DFT results

compound & case & method & remark & result \\
\hline
amorphous Al2O3 with 7.2 OH per nm² & reaction O-H* + MoCl5 → O-MoCl4* + HCl at a full inhibitor layer of trimethoxy(phenyl)silane (bound by SiPh(OMe)3 + H* → SiC8H11O2* + CH4O; 1.8 per nm²), 1.11 nm² cell & r2SCAN+rVV10 & one patch of a glass that a learned potential made; the slab has a lower form & reacting H-Cl distance at the transition state 1.46 Å; reacting Mo-O distance at the transition state 1.94 Å; reacting O-H distance at the transition state 1.32 Å; reacting Mo-Cl distance at the transition state 2.70 Å \\
W(110) (clean surface) & reaction [C3H2N2]H* + HfCl4 → [C3H2N2]HfCl3* + HCl at a full inhibitor layer of imidazole (bound by imidazole → C3H3N2* + ½ H2; 6.1 per nm²), 1.48 nm² cell & r2SCAN+rVV10 & - & reacting H-Cl distance at the transition state 1.32 Å; reacting Hf-N distance at the transition state 2.12 Å; reacting N-H distance at the transition state 2.17 Å; reacting Hf-Cl distance at the transition state 2.93 Å \\
a-Ta2O5 slab with 4.7 surface OH per nm² & reaction O-H* + MoCl5 → O-MoCl4* + HCl at a full inhibitor layer of trimethoxy(propyl)silane (bound by Si(nPr)(OMe)3 + H* → SiC5H13O2* + CH4O; 1.6 per nm²), less one molecule per cell,, 1.27 nm² cell & r2SCAN+rVV10 & one patch of a glass that a learned potential made; the slab has a lower form & reacting H-Cl distance at the transition state 1.51 Å; reacting Mo-O distance at the transition state 1.87 Å; reacting O-H distance at the transition state 1.25 Å; reacting Mo-Cl distance at the transition state 2.81 Å \\
a-HfO2 slab with 6.7 surface OH per nm² & reaction O-H* + HfCpCl3 → O-Hf(C5H5)Cl2* + HCl (HfCpCl3 = trichloro(cyclopentadienyl)hafnium) at a full inhibitor layer of butanethiol (bound by BuSH + OH* → C4H9S* + H2O; 3.3 per nm²), less one molecule per cell,, 1.19 nm² cell & r2SCAN+rVV10 & one patch of a glass that a learned potential made & reacting H-Cl distance at the transition state 1.48 Å; reacting Hf-O distance at the transition state 1.95 Å; reacting O-H distance at the transition state 1.31 Å; reacting Hf-Cl distance at the transition state 3.61 Å \\
Cu(111) (clean surface) & reaction [C8H17O3P]H* + HfCl4 → [C8H17O3P]HfCl3* + HCl at a full inhibitor layer of octylphosphonic acid (bound by OctPO3H2 → PC8H18O3* + ½ H2; 5.4 per nm²), less one molecule per cell,, 1.48 nm² cell & r2SCAN+rVV10 & the reference layer relaxed to a lower form & reacting H-Cl distance at the transition state 1.33 Å; reacting Hf-O distance at the transition state 2.12 Å; reacting O-H distance at the transition state 1.76 Å; reacting Hf-Cl distance at the transition state 2.85 Å \\
Si(100)-(2×1), with one OH and one H on each dimer, and every OH on the same side of the row & reaction O-H* + MoCl5 → O-MoCl4* + HCl at a full inhibitor layer of (dimethylamino)trimethylsilane (bound by SiMe3(NMe2) + H* → SiC3H9* + C2H7N; 3.4 per nm²), less one molecule per cell,, 1.18 nm² cell & r2SCAN+rVV10 & its electronic state is in doubt & reacting H-Cl distance at the transition state 1.38 Å; reacting Mo-O distance at the transition state 2.07 Å; reacting O-H distance at the transition state 1.48 Å; reacting Mo-Cl distance at the transition state 2.84 Å \\
a-SiO2 slab with 4.1 surface OH per nm² & reaction O-H* + HfCl4 → O-HfCl3* + HCl at a full inhibitor layer of (dimethylamino)dimethyl(3,3,3-trifluoropropyl)silane (bound by SiMe2(C2H4CF3)(NMe2) + H* → SiC5H10F3* + C2H7N; 2.1 per nm²), less one molecule per cell,, 1.45 nm² cell & r2SCAN+rVV10 & one patch of a glass that a learned potential made; the slab has a lower form & reacting H-Cl distance at the transition state 1.44 Å; reacting Hf-O distance at the transition state 2.04 Å; reacting O-H distance at the transition state 1.38 Å; reacting Hf-Cl distance at the transition state 2.74 Å \\
w-CoO(0001) with a bridging OH density of 5.7 × 10¹⁴ cm⁻² (Co native oxide model) & reaction [C4H9O3P]H* + HfCl4 → [C4H9O3P]HfCl3* + HCl at a full inhibitor layer of butylphosphonic acid (bound by BuPO3H2 → PC4H10O3* + H*; 2.8 per nm²), 1.40 nm² cell & r2SCAN+rVV10 & - & reacting H-Cl distance at the transition state 1.46 Å; reacting Hf-O distance at the transition state 1.99 Å; reacting O-H distance at the transition state 1.30 Å; reacting Hf-Cl distance at the transition state 3.47 Å \\